Computed values

At the DFT (r2SCAN) level, a substitutional Ca impurity at the Ba site (Ca_{Ba}) (6-fold site) in rhombohedral barium chromate(V) (Ba3Cr2O8) (space group No. 166) (1 out of 6) (remark: doubtful: the cells may differ in a second way, such as a distortion that only some of them made, so their differences needn't come from the stated change) shows a density of states N(E) averaged over approximately EF ± 0.4 eV of 0.255 states/eV per atom.
According to r2SCAN+D3(BJ), HfTiS2Se2 (space group Pm) has an a of 5.988 angstrom, a lattice parameter b of 3.585 angstrom and a c-axis length of 6.204 angstrom.